Calculated properties

CaInBi2 [P4/mmm] by r²SCAN+rVV10 → bulk modulus B 46 GPa
Hf2FeSb [P21/m] by DFT-r2SCAN → bulk modulus B 120 GPa
BaMg4Mn6O15 [Im-3m] by r²SCAN+U → bulk modulus B 138 GPa
TiWN2 [P4/mmm] by DFT-r2SCAN → bulk modulus B 342 GPa
La2Pt3ZnSi4 [P-4m2] by DFT-r2SCAN → bulk modulus B 139 GPa
AuGaSe2 [P42/m] by r²SCAN+rVV10 → bulk modulus B 16 GPa
La2Ni3Si [Fmmm] by DFT-r2SCAN → bulk modulus B 93 GPa
CoPt9Cu2 [P4/mmm] by DFT-r2SCAN → bulk modulus B 245 GPa
LaAgZnGa2 [I-4m2] by DFT-r2SCAN → bulk modulus B 82 GPa
C28H24N2O2S [C2] by r²SCAN+rVV10 → bulk modulus B 12 GPa
InGeTaO6 [P-31c] by DFT-r2SCAN → bulk modulus B 187 GPa
NiGeO3 [R-3] by r²SCAN+U → bulk modulus B 216 GPa